First-principles data

| formula | symmetry | theory | nearest-neighbour Mo–O distance [Å] | nearest-neighbour I–O distance [Å] | nearest-neighbour Na–O distance [Å] |
|---|---|---|---|---|---|
| NaMoO3(IO3) | P2_1 | DFT (r2SCAN) | 1.71 | 1.78 | 2.22 |